DFT results

[DFT (r2SCAN)] a-In-Ga-O (cation ratio In:Ga = 1:5), Ga atom (bonded to 4 O; 3.61 Å from the defect) at an O vacancy with one H 2.2 Å away (charge -1; as H on metal; the missing O was bonded to 3 Ga; the metals nearest to the vacant site are Ga at 1.5 Å, Ga at 1.6 Å, Ga at 2.2 Å, In at 3.2 Å and Ga at 3.4 Å) (remark: not checked against measurements; a learned potential made the glass; metals trap two of the electrons, and in HSE06 such forms are almost never as stable as charge +1; without the cell's charged background, about 0.2 eV higher per unit of positive charge; with the core hole its sign may differ): initial-state Ga 1s binding-energy shift (relative to its element's mean in the defect-free film) = -0.62 eV, initial-state Ga 1s binding-energy shift (relative to the same atom without the defect) = -0.15 eV
[DFT (r2SCAN)] hafnium diboride [P6/mmm], AlB2-type structure, in tension along [0001], other stresses relaxed: transverse strain (along [2-1-10], at 15% tensile strain) = -2.0 %, transverse strain (along [2-1-10], at 17.5% tensile strain) = -2.2 %, transverse strain (along [2-1-10], at 20% tensile strain) = -2.4 %, transverse strain (along [2-1-10], at 22.5% tensile strain) = -2.6 %, transverse strain (along [2-1-10], at 25% tensile strain) = -2.7 %, transverse strain (along [2-1-10], at 27.5% tensile strain) = -2.8 %
[HISS] H interstitial near the amorphous Y2O3/amorphous SiO2 interface, 5.6 Å into the amorphous Y2O3 from interface 2, bonded to 1 O + 1 Y at charge +1, bonded to 4 Y at charge -2, Fermi level at the VBM of amorphous Y2O3, against H2 molecules (remark: one site in one model; the H stays a proton, with its electrons on the stack's own atoms; not checked against measurements): formation energy (charge 0) = 1.11 eV
[DFT (r2SCAN)] rhenium [P6_3/mmc], C hopping between interstitial positions, at the highest saddle for diffusion within the (001) plane, C next to 4 Re: shortest C-Re distance = 1.87 Å, distance of C from the nearest ideal Re site = 1.39 Å, length of C's hop = 1.36 Å